Simulation summary

| crystal | space group | method | G<sub>H</sub> [GPa] | Hill-averaged Young's modulus [GPa] | Γ-point frequency of the computational cell's topmost phonon branch [cm⁻¹] | mixing enthalpy with respect to P4/nmm BaScAs and P4/nmm BaScP [meV per atom] | Poisson's ratio (Voigt–Reuss–Hill average) | isotropic aggregate V<sub>P</sub> [km/s] |
|---|---|---|---|---|---|---|---|---|
| Ba4Sc4AsP3 | I4mm | MACE-MPA-0 (machine-learned potential) | 8.87 | 24.55 | 272.0 | -5.004 | 0.383 | 3.512 |